First-principles data

At the r2SCAN+rVV10 level, the reaction MoO2(acac)2 → C10H13MoO6* + H* (by C-H scission; MoO2(acac)2 = bis(acetylacetonato)dioxomolybdenum) at a full inhibitor layer of acetic acid (bound by AcOH → C2H3O* + O* + ½ H2; 3.9 per nm²), less one molecule per cell, on bare Mo(110) surface (1.54 nm² cell) shows a Bader charge of the reacting Mo atom at the transition state of 0.73 e, a Bader charge of the reacting C atom at the transition state of -0.07 e and a Bader charge of the reacting H atom at the transition state of -0.22 e.
According to r2SCAN+rVV10, the reaction O-H* + MoCl5 → O-MoCl4* + HCl at a full inhibitor layer of benzotriazole (bound by benzotriazole + OH* → C6H4N3* + H2O; 2.1 per nm²) on a-SiO$_2$ with an OH site density of 4.1 sites/nm² (1.45 nm² cell) (remark: one patch of a glass that a learned potential made; the slab has a lower form) has a Bader charge of the reacting Mo atom at the transition state of 2.20 e and a Bader charge of the reacting Cl atom at the transition state of -0.49 e.
According to r2SCAN+rVV10, the reaction MoOF4 → MoF4* + O* at a full inhibitor layer of acetylacetone (enol) (bound by Hacac → C5H7O2* + ½ H2; 2.7 per nm²), less one molecule per cell, on bare W(110) surface (1.48 nm² cell) has a Bader charge of the reacting Mo atom at the transition state of 1.62 e and a Bader charge of the reacting O atom at the transition state of -1.11 e.